Si(100)-(2×1):Cl with one Cl per dimer Si atom, one impact of a neutral 25 eV Cl atom, normal incidence aimed 1.91 Å from one Si and 0.14 Å from another, these lying 1.2 Å and 2.5 Å below the top respectively, slab at 0 K, host's highest atom as depth zero with negative values above it | r²SCAN molecular dynamics (remark: one trajectory, not a mean) | kinetic energy of the substrate at t = 0.8 fs 0.00 eV | kinetic energy of the substrate at t = 6.1 fs 0.00 eV | kinetic energy of the substrate at t = 11.5 fs 0.01 eV | kinetic energy of the substrate at t = 16.9 fs 0.02 eV | kinetic energy of the substrate at t = 22.4 fs 0.05 eV | kinetic energy of the substrate at t = 27.9 fs 0.12 eV